Within PBEsol ΔSCF on r2SCAN geometries, As on B's site next to interstitial H in cubic BAs [F-43m] (charge +1, atom: As with 3 B at 2.04 to 2.06 Å and 1 As at 2.35 Å, bonded to the defect's own As) (remark: such values missed their lab check; one k-point can split like atoms by about 0.3 eV) is found to have an As 3d XPS chemical shift relative to the defect-free host of 0.74 eV.

Os(Ga) in CuAu-I ordered InGaAs2 [P-4m2] (In and Ga in alternate (001) planes (the real alloy is mostly random), charge +1, atom: As with 1 Os at 2.37 Å, 1 Ga at 2.54 Å and 2 In at 2.67 Å, 2.4 Å from the defect) was studied in HSE06 ΔSCF on r2SCAN geometries (remark: such values missed their lab check; one k-point can split like atoms by about 0.3 eV), where its As 3d XPS chemical shift relative to the defect-free host equals 0.38 eV.

An As atom (bonded to 1 Al at 2.42 Å and 3 Ga at 2.45 to 2.49 Å; 4.1 Å from the defect's centre; 4.9 Å into the Al0.25Ga0.75As from the interface) at Ga on As's site (charge -2; 5.0 Å into the Al0.25Ga0.75As from the interface) in a stack of pseudomorphic Al0.25Ga0.75As on GaAs(001) was studied in r2SCAN ΔSCF on HSE06 geometries (remark: atoms' shifts narrowly missed their lab check; one small model of the interface; the alloy is an ordered stand-in; includes this model's interface dipole), where its As 3d core-level shift (CLS) from the mean binding energy inside the GaAs in the absence of the defect equals -0.64 eV.

Within PBEsol ΔSCF on r2SCAN geometries, Sc(Ga) in zinc-blende gallium arsenide (charge 0, atom: As with 3 Ga at 2.44 Å and 1 Sc at 2.60 Å, 2.6 Å from the defect) (remark: such values missed their lab check; one k-point can split like atoms by about 0.3 eV) is found to have an As 3d XPS chemical shift relative to the defect-free host of -0.31 eV.

Within HSE06 ΔSCF, an As atom (bonded to 2 Ga at 2.43 to 2.48 Å and 1 Al at 2.65 Å; 0.0 Å from the defect's centre; 0.5 Å into the GaAs from the interface) at an As dangling bond (backed by two Ga) (charge -1; 0.5 Å into the GaAs from the interface) in a stack of Al2O3 on the As-terminated GaAs(001) surface (remark: atoms' shifts narrowly missed their lab check; one small model of the interface) is found to have an As 3d core-level shift (CLS) from the mean binding energy inside the GaAs in the absence of the defect of -0.97 eV.

Te on As's site next to interstitial H in zinc-blende AlAs [F-43m] (charge 0, atom: As with 4 Al at 2.43 to 2.46 Å, 3.0 Å from the defect) was studied in PBEsol ΔSCF on r2SCAN geometries (remark: such values missed their lab check; one k-point can split like atoms by about 0.3 eV), where its As 3d XPS chemical shift relative to the defect-free host equals -0.12 eV.

Within r2SCAN ΔSCF on HSE06 geometries, an As atom (bonded to 1 Al at 2.47 Å, 1 Ga at 2.53 Å, 1 As at 2.54 Å and 1 In at 2.73 Å; 2.5 Å from the defect's centre; 1.3 Å into the In0.5Ga0.5As from the interface) at an As dangling bond (backed by one Al, one Ga and one In) (charge +1; 1.1 Å into the In0.5Ga0.5As from the interface) in a stack of Al2O3 on the As-terminated In0.5Ga0.5As(001) surface (remark: atoms' shifts narrowly missed their lab check; one small model of the interface; the alloy is an ordered stand-in; a final state kept from drawing electrons into an empty level) is found to have a ΔBE (As 3d, same atom, with defect minus without) of 1.06 eV.

Within r2SCAN ΔSCF, As on N's site next to Be on Ga's site in wurtzite GaN [P63mc] (charge -1, atom: As with 1 Be at 2.12 Å and 3 Ga at 2.26 Å, part of the defect) (remark: such values missed their lab check) is found to have a ΔEB(As 3d) relative to As_Ga (q = +2) of -5.89 eV, an initial-state term of ΔEB(As 3d) (reference: As on the Ga site, defect charge +2) of -5.98 eV and a final-state component of the As 3d CLS (vs. As_Ga with q = +2) of 0.09 eV.